DFT results

We ran LDA on K2NaLiZn2S4 (C222, no. 21) and found that its formation energy is -1.1 eV per atom.
We ran LDA on Mg6SSe5 (C2/m, no. 12) and found that its formation energy is -1.3 eV per atom.
We ran HSE06 on Li2SnGeSe2S2 (Cm) and found that its formation energy is -0.8 eV per atom.
When FrCdCl3 (Pm-3m) is calculated with HSE06, the formation energy is -1.6 eV per atom.
When Sr2HfZr2O8 (C2/m) is calculated with MACE-MPA-0 (machine-learned potential), the formation energy is -3.5 eV per atom.
We ran r2SCAN+D3(BJ)-ATM on Sc2InGa2N5 (C2/m, no. 12) (remark: doubtful: it includes the strain energy of another functional's geometry) and found that its formation energy is -0.9 eV per atom.
We ran LDA on NbAg3 (P4/nmm) and found that its formation energy is 0.2 eV per atom.
When YAgSe2 (C2/m, no. 12) is calculated with LDA, the formation energy is -1.2 eV per atom.
When FrFeF6 (R-3m, no. 166) is calculated with r2SCAN, the formation energy is -2.4 eV per atom.
We ran PBEsol on Cd7S5Se2 (R3m) and found that its formation energy is -0.6 eV per atom.
When NaLiGa2Te4 (I-4, no. 82) is calculated with PBEsol, the formation energy is -0.5 eV per atom.
When ZrAu2In (Pmmm) is calculated with r2SCAN+SOC (remark: doubtful: it includes the strain energy of another functional's geometry), the formation energy is -0.4 eV per atom.
When CsK2Bi (Immm, no. 71) is calculated with HSE06, the formation energy is -0.4 eV per atom.
We ran SevenNet-0 (machine-learned potential) on WMo2 (Cmcm, no. 63) and found that its formation energy is 0.0 eV per atom.
When magnesium orthotitanate (Imma, no. 74) is calculated with SevenNet-l3i5 (machine-learned potential), the formation energy is -2.9 eV per atom. Experiment gives Mg2TiO4 (Fd-3m) a formation enthalpy of -2164 kJ/mol (298 K).
When Ag6As2O6SeS (R3) is calculated with PBEsol, the formation energy is -0.3 eV per atom.